Computed values

Task: estimate the RPBE result for monoclinic ordered Al0.5In0.5P0.5As0.5 (space group No. 6).
Answer: hole mass (harmonic mean over directions) 0.210 m_e

Q: What does DFT (LDA) give for monoclinic ordered BiOI0.25Br0.75 (space group No. 6) (remark: doubtful)?
A: The hole mass (harmonic mean over directions) is 1.048 m_e.

Q: What does rev-vdW-DF2+U give for Sc2TiSiO7 (space group Cm) (remark: doubtful)?
A: The hole mass (harmonic mean over directions) is 4.808 m_e.

Task: estimate the PBE+D3(BJ) result for a 2D sheet of monoclinic ordered InSe0.75S0.25 (space group No. 8) (2-layer stack).
Answer: hole mass (harmonic mean over directions) 1.859 m_e

Task: estimate the WC result for InGaTe5 (space group I-4).
Answer: hole mass (harmonic mean over directions) 0.296 m_e

Q: What does PBE+D3(BJ) give for orthorhombic lithium tellurate (space group No. 63) (remark: doubtful)?
A: The hole mass (harmonic mean over directions) is 2.263 m_e.

Task: estimate the PBE+D3(BJ) result for a 2D sheet of monoclinic BiSbTe3 (space group No. 10) (2-layer stack).
Answer: hole mass (harmonic mean over directions) 0.198 m_e

Task: estimate the DFT-r2SCAN result for SnBiSbTe4 (space group R3m).
Answer: hole mass (harmonic mean over directions) 0.070 m_e